First-principles data

According to SOGGA, LaYAuZn in #216 has an E_form of -0.5 eV/atom.
At the vdW-DF2 level, AcSBr in P4/nmm shows an E_form of -2.5 eV/atom.
According to CAM-B3LYP, LiCuAl2SeTe3 in #1 has a theoretical band gap E_g of 5.3 eV.
At the r²SCAN level, Tl3SbS3 in #8 shows a ⟨d⟩ from the Tl site to its 4 NNs of 2.676 Å.
According to LDA, SrAg2Se2 in I4/mmm has an optical absorption threshold at 10 per micron of 1.558 eV, a reflectance at 589 nm of 36.02 %, an index of refraction n for 589 nm light of 3.358, an extinction coefficient at 589 nm of 1.414, an index of refraction n for 193 nm light of 1.783 and an extinction coefficient at 193 nm of 2.046.
According to r²SCAN, BaLaTi2O6 in #123 has an average volume per atom of 12 Å³ per atom.
According to HSE, MnGe4 in #229 has a bulk modulus K of 67 GPa.
According to HSE, YLuGe2O7 in #5 (remark: doubtful: the cells may differ in a second way, such as a distortion that only some of them made, so their differences needn't come from the stated change) has a theoretical band gap E_g of 5.8 eV.
At the GGA-PBEsol level, HgBiAs in R3m shows a second-order elastic constant C13 of 15.17 GPa, a second-order elastic constant C33 of 28.68 GPa, a second-order elastic constant C44 of 12.59 GPa, a ν_H of 0.294, an aggregate compressional wave velocity V_P of 2.061 km/s and an isotropic aggregate V_S of 1.113 km/s.
At the HSE level, Ba2Fe2Rh2SbAs3 in #5 shows an E_form of -0.5 eV/atom.
At the PET-MAD-S 1.6+D3(BJ) (machine-learned potential) level, Al2SSe2 in Imm2 shows an E_form of -1.1 eV/atom.
According to HSE, CdHg3STe3 in #160 has an average volume per atom of 33 Å³ per atom.